[r2SCAN] rock-salt MgS (Fm-3m): theoretical Kane energy EP of the lowest direct interband transition = 15.59 eV
[r2SCAN+U] murdochite-type Ni6MnO8: theoretical Kane energy EP of the lowest direct interband transition = 0.57 eV, theoretical offset of the absorption edge above Eg = 0.39 eV, Δn at 589 nm = 0.017, real part of the complex refractive index at 589 nm = 2.51
[r2SCAN] Cu3ScSe3 (#148), gap: HSE06, wavelength: 589, thickness: 500: theoretical Kane energy EP of the lowest direct interband transition = 0.10 eV
[r2SCAN+U] alpha-manganese molybdate (#12): theoretical Kane energy EP of the lowest direct interband transition = 0.00 eV, theoretical offset of the absorption edge above Eg = 0.14 eV, Δn at 589 nm = 0.091, real part of the complex refractive index at 589 nm = 2.29 [experiment: refractive index = 2.11 (mean index, strongly birefringent)]
[r2SCAN] YAlCO (#166): theoretical Kane energy EP of the lowest direct interband transition = 0.00 eV
[r2SCAN+U] copper metavanadate (#2): theoretical Kane energy EP of the lowest direct interband transition = 0.10 eV, theoretical offset of the absorption edge above Eg = 0.49 eV, Δn at 589 nm = 0.361, real part of the complex refractive index at 589 nm = 2.62
[r2SCAN] ZrSnO4 (Cmmm): theoretical Kane energy EP of the lowest direct interband transition = 0.00 eV
[r2SCAN] ilmenite-type ZnMnO3: theoretical Kane energy EP of the lowest direct interband transition = 0.18 eV
[r2SCAN] gadolinium niobate (#15): theoretical Kane energy EP of the lowest direct interband transition = 1.13 eV
[r2SCAN] Cu4HfTe4 (#121), gap: HSE06, wavelength: 800, thickness: 500: theoretical Kane energy EP of the lowest direct interband transition = 0.98 eV
[r2SCAN] Li5AsSe4Br2 (#38): theoretical Kane energy EP of the lowest direct interband transition = 0.00 eV
[r2SCAN] HP-bismuth oxide (#159): theoretical Kane energy EP of the lowest direct interband transition = 1.34 eV
[r2SCAN] ordered Ga1.5Al0.5O3 (#2): theoretical Kane energy EP of the lowest direct interband transition = 2.50 eV
[r2SCAN] ordered Mg0.5Zn0.5S (#33): theoretical Kane energy EP of the lowest direct interband transition = 10.97 eV
[r2SCAN] YZr4O9 (P1): theoretical Kane energy EP of the lowest direct interband transition = 0.06 eV
[r2SCAN] SmB3O6 (C2/c), gap: HSE06, wavelength: 589, thickness: 500 (remark: 4f levels left out): theoretical Kane energy EP of the lowest direct interband transition = 0.11 eV